First-principles data

## Li2PdI6, K incorporated on the Li sublattice in a sheet, 1 in 8
DFT (PBEsol) results
calculated width of the largest electronic gap close to EF: 0.794 eV
calculated electronic gap between occupied and empty levels: 0.794 eV

## Rb2KAt3 in P-3m1
hybrid DFT (HSE06) results
calculated width of the largest electronic gap close to EF: 3.910 eV
calculated electronic gap between occupied and empty levels: 3.910 eV